## TaNi2Ir [Amm2]
r2SCAN results
ε′(633 nm): 12
ε2 at 633 nm: 31

## Sn4SbTeSe2 [P2/m]
r²SCAN+rVV10 results
ε′(633 nm): -12
ε2 at 633 nm: 39

## ScPd14Ga [P4/mmm]
r2SCAN results
ε′(633 nm): -9.9
ε2 at 633 nm: 19

## YIrIn4 [Cmcm]
r2SCAN results
ε′(633 nm): -1.2
ε2 at 633 nm: 23